| formula | space group | system | functional | remark | formation enthalpy [eV] |
|---|---|---|---|---|---|
| TaMoIr2Co4 intermetallic | Amm2 | neutral vacancy on the iridium sublattice, 32-atom cell, from the pure elements | PET-OMat-S (machine-learned potential) | - | 2.82 |
| Ba3Mg2In7 intermetallic | C2/m | neutral vacancy on the indium sublattice (7-fold site), 36-atom cell, from the pure elements | DFT (PBEsol) | - | 1.08 |
| KIBr2 | R-3m | neutral I-on-Br antisite, 28-atom cell, from the pure elements | r2SCAN+D3(BJ) | - | 0.27 |
| RuAl5 intermetallic | I4/mcm | neutral aluminum self-interstitial, 24-atom cell, Ru-rich | MS-B86bl | - | 1.36 |
| HfNb2AlC2 | P63/mmc | neutral O interstitial, 48-atom cell, from the pure elements | HSE06 hybrid DFT | doubtful: it includes the strain energy of another functional's geometry | -2.08 |
| cesium strontium cadmium arsenide (Cs2SrCdAs2) | P-4m2 | neutral antisite arsenic on the cadmium sublattice, 48-atom cell, from the pure elements | HSE06 hybrid DFT | - | 1.27 |
| zirconium palladium antimonide (ZrPd9Sb2) | P4/mmm | neutral antisite zirconium on the antimony sublattice, 24-atom cell, from the pure elements | LAK | doubtful: it includes the strain energy of another functional's geometry | -1.58 |
| sodium silver chloride (Na2AgCl3) | I4/mmm | neutral oxygen at an interstitial site, 30-atom cell, from the pure elements | MACE-MPA-0 (machine-learned potential) | - | 0.98 |
| In2Al5As4Sb3 | Cm | neutral vacancy on the arsenic sublattice (site 4 of 4), 42-atom cell, from the pure elements | r2SCAN meta-GGA | doubtful | 4.17 |
| Mg3HfZr12 intermetallic | P4/mmm | neutral vacancy on the zirconium sublattice (site 4 of 5), 32-atom cell, from the pure elements | MACE-MPA-0 (machine-learned potential) | - | 2.14 |
| Ga2Al2N3As | P1 | neutral vacancy on the gallium sublattice (site 3 of 4), 32-atom cell, from the pure elements | DFT (PBEsol) | - | -0.03 |
| lead mercury zinc telluride (PbHgZn2Te4) | Pmm2 | neutral vacancy on the tellurium sublattice (next to 2 Hg and 2 Zn), 32-atom cell, from the pure elements | vdW-DF3-opt2 | doubtful: it includes the strain energy of another functional's geometry | 1.73 |